DFT results

Task: estimate the DD-r2SCAN result for the (As_Ga–B_Ga) defect complex in zinc-blende GaAs (F4̄3m) (lowest-energy configuration for each charge state).
Answer: transition level above valence band (+2/+1) 0.31 eV, pressure coefficient of the transition level's height above the valence band (+2/+1) 6 meV/GPa and pressure coefficient of the transition level's depth below the conduction band (+2/+1) 108 meV/GPa

Task: estimate the HSE06 result for the (V_Ga–V_Sb) defect complex in zinc-blende GaSb (F4̄3m) (lowest-energy configuration for each charge state) (remark: not checked against measurements).
Answer: transition level above valence band (0/-2) 0.45 eV, pressure coefficient of the transition level's height above the valence band (0/-2) -112 meV/GPa and pressure coefficient of the transition level's depth below the conduction band (0/-2) 265 meV/GPa